Computed values

We ran harmonic transition-state theory on optB88-vdW//rev-vdW-DF2 on the loss of one H atom from adsorbed CH2CCHCCH to the Ir(100) surface, leaving CHCCHCCH* and H* (remark: the same calculation in rev-vdW-DF2 missed its lab check on barriers) and found that its log10 of the forward rate constant in s⁻¹ (200 °C) is 6.7, its log10 of the forward rate constant in s⁻¹ (300 °C) is 7.8, its log10 of the forward rate constant in s⁻¹ (400 °C) is 8.6, its log10 of the backward rate constant in s⁻¹ (300 °C, per site at unit coverages) is 6.9 and its log10 of the reaction probability per collision from the gas (300 °C) is 0.0.
We ran harmonic transition-state theory on optB88-vdW//rev-vdW-DF2 on HI* dissociation into H* and I* on CH2CHCHCH2-covered Ru(0001) (CH2CHCHCH2 coverage 2.0 nm⁻²) (surface cell area 1.02 nm²) (remark: the same calculation in rev-vdW-DF2 missed its lab check on clean surfaces' barriers) and found that its log10 of the forward rate constant in s⁻¹ (200 °C) is 11.1, its log10 of the forward rate constant in s⁻¹ (300 °C) is 11.4, its log10 of the forward rate constant in s⁻¹ (400 °C) is 11.6 and its log10 of the backward rate constant in s⁻¹ (300 °C, per site at unit coverages) is -9.0.
When the loss of one O atom from adsorbed CHCO to the Rh(100) surface, leaving CHC* and O* is calculated with harmonic transition-state theory on optB88-vdW//rev-vdW-DF2 (remark: the same calculation in rev-vdW-DF2 missed its lab check on barriers), the log10 of the forward rate constant in s⁻¹ (200 °C) is -6.5, the log10 of the forward rate constant in s⁻¹ (300 °C) is -3.2, the log10 of the forward rate constant in s⁻¹ (400 °C) is -0.8 and the log10 of the backward rate constant in s⁻¹ (300 °C, per site at unit coverages) is -4.1.
When the dissociation of adsorbed CH3OH into adsorbed CH3O and H on Mo(321) with 1.2 preadsorbed ethylbenzene molecules per nm² (1.67 nm² cell, PhEt: ethylbenzene) is calculated with harmonic transition-state theory on r2SCAN+rVV10//rev-vdW-DF2 (remark: the same calculation in rev-vdW-DF2 missed its lab check on clean surfaces' barriers), the log10 of the forward rate constant in s⁻¹ (200 °C) is 11.9, the log10 of the forward rate constant in s⁻¹ (300 °C) is 12.1, the log10 of the forward rate constant in s⁻¹ (400 °C) is 12.3 and the log10 of the backward rate constant in s⁻¹ (300 °C, per site at unit coverages) is -6.5.